- trigonal GaInAsSb in P3m1, (11-20) face, 6.5 Å film: HSE ionisation energy 5.42 eV
- β-Ge3N4, (0001) face, 4.7 Å film: PBEsol+D3(BJ) ionisation energy 6.00 eV